First-principles data

r2SCAN run on Pd₂B (100) (Pnnm), outermost layer half a layer of Pd, subsurface B, 2 Pd and B finished: surface energy per unit area = 1.9 J m-2
r²SCAN+rVV10 run on NbSbF10 (P-1), (01-4) surface, ending in 4 F (out of 7 F) over 3 F (out of 7 F) and Nb2Sb2F6 finished: surface energy per unit area = 0.1 J m-2